[DFT (r2SCAN)] InB₃AsPSb₂ [P1, #1] (remark: doubtful: the gap is so narrow that the bands may be inverted): effective mass of electrons = 0.22 m_e
[r²SCAN+rVV10] lithium indium telluride [P3m1, #156]: effective mass of electrons = 0.36 m_e
[EV93] PbHg4S4Se [R3m]: effective mass of electrons = 0.10 m_e
[HISS+SOC] NaCuC₂ [P4/mmm, #123]: effective mass of electrons = 0.39 m_e